Computed values

According to Stillinger-Weber (force field), ordered ZnS0.5Se0.5 (P3m1, trigonal) (-4.5% equibiaxial strain in (0001)) has an E_strain of 48.79 meV/atom and a ⟨σ∥⟩ (tension positive) of -9.900 GPa.